Simulation summary

crystal  case  functional  remark  P local-mode frequency, lower of two normal to the migration path, host frozen [1/cm]  upper transverse-mode frequency of phosphorus in the rigid-lattice approximation [1/cm]
saddle point for P migration into the Mo(110) surface  phosphorus coverage 1.8 nm⁻², connecting the most favorable sites on the surface and at most 2.15 Å beneath it  rev-vdW-DF2  the saddle leads to a state with a displaced host atom  427  474
TS geometry for migration of atomic phosphorus into the IrSi(011) surface terminated by Si  b < a < c setting, 1.3 P/nm², between the most stable site within 2.15 Å of the surface and that 2.15–4.3 Å deep  rev-vdW-DF2  a whole plane shifted sideways, so it may depend on the slab's size; the saddle leads to a state with a displaced host atom  294  486